DFT results

At the HSE06 level, trigonal EuLu2S3 (europium lutetium sulfide) [#164] shows a calculated bandgap energy of 0.00 eV.

According to r²SCAN+U, KNa2BaFeTi3Si4O18 [P1] has a calculated bandgap energy of 2.91 eV.

At the HSE06 level, 1:2 ordered perovskite NiO9Sr3Ta2 shows a calculated bandgap energy of 4.71 eV.

At the r2SCAN level, tetragonal Y-Ag-Au compound Y5AgAu2 [#140] shows a calculated bandgap energy of 0.00 eV.

According to HSE06, monoclinic FeIO2Sr [#12] has a calculated bandgap energy of 2.61 eV.

At the r2SCAN level, HfMo7 [Im-3m] shows a calculated bandgap energy of 0.00 eV.

According to GW (G₀W₀@r²SCAN), rhombohedral MgCd4Te5 (magnesium cadmium telluride) [#160] has a calculated bandgap energy of 2.03 eV.

At the HSE06 level, La2FeGaO6 [P21/c] shows a calculated bandgap energy of 3.44 eV.

At the HSE06 level, monoclinic K2NaPmBr6 (potassium sodium promethium bromide) [#14] (remark: 4f levels left out) shows a calculated bandgap energy of 5.57 eV.

According to HSE06, monoclinic HfTi2Se4 (hafnium titanium selenide) [#12] has a calculated bandgap energy of 0.19 eV.

At the HSE06 level, monoclinic Li3Cr2US6 (lithium chromium uranium sulfide) [#12] shows a calculated bandgap energy of 0.06 eV.

According to r²SCAN+rVV10, BN2S2OF7 [P21/m] has a calculated bandgap energy of 6.20 eV.